Simulation summary

Within HSE06 hybrid DFT, a tin-for-selenium substitution in clausthalite (PbSe) (chemical potentials referenced to the elemental phases) (remark: a lower state may be missing; not checked against measurements) is found to have an E_form (E_F at midgap) of 3.00 eV, a q minimizing the formation energy E_f(q) at E_F = E_g/2 above the VBM of -2 e and an E_form at the VBM (q = -2) of 3.72 eV.